r2SCAN meta-GGA run on Mn at the Σ17 (410)[001] symmetric tilt grain boundary in fcc Cu, substituting on the most compressed Cu site, one solute atom per 0.79 nm² (remark: this method missed its lab check) finished: segregation energy from a substitutional site in bulk Cu (negative if bound) = 0.40 eV